## ordered RbInSe1.5S0.5 (space group Pm)
MN15 results
theoretical band gap: 3.02 eV

## MgCdTeSe (space group Cc)
DFT-PBEsol results
theoretical band gap: 1.36 eV